ZrTiInN in P-3m1 by r²SCAN => V/N 16 Å3/atom
CaY5Te6 in C2/m by r²SCAN+rVV10 => G 28.5 GPa, elastic modulus (E) 74.4 GPa, transverse contraction ratio 0.31, density 5.92 g/cm³, incompressibility K 63.7 GPa, elastic anisotropy index Aᵁ 4.4
tau-zirconium(IV) hydrogen phosphate by r²SCAN => electron effective mass in the ab plane 1.9 mₑ, electron effective mass along the c axis 1.4 mₑ
Ca2Rh3CuSn4 in P-4m2 by r²SCAN => E_form -0.5 eV/atom
Tl3Y3TiS8 in R-3m by r²SCAN+rVV10 => Ti–S nearest-neighbor distance 2.49 angstrom, Y–S nearest-neighbor distance 2.70 angstrom, Tl–S nearest-neighbor distance 3.16 angstrom
BaNd2CuO5 in P4/mbm by r²SCAN+U => Weiss temperature neglecting the 4f magnetic moments 4.1 K
Na2MnTe2 in Ibam by r²SCAN+rVV10 => largest spin magnetic moment in an atom-centered sphere 4.19 μB
ZrCoP in Pnma by r²SCAN => optical absorption per unit volume of a small spherical particle in water between 400 and 700 nm 12 μm²/μm³, optical absorption per unit volume of a small spherical particle in water between 700 and 1350 nm 3.3 μm²/μm³